1. NbAl3 in I4/mmm, D022 structure, under a constant hydrostatic pressure of 4 GPa, in tension along [001], other stresses relaxed, stress and strain counted from the hydrostatic state: r²SCAN deformation enthalpy at 15% elongation 255.5 meV/atom
2. ZrN in Fm-3m, under a constant hydrostatic tension of 2 GPa, in tension along [111], other stresses relaxed, stress and strain counted from the hydrostatic state: r²SCAN deformation enthalpy at 15% elongation 258.5 meV/atom, deformation enthalpy at 17.5% elongation 347.5 meV/atom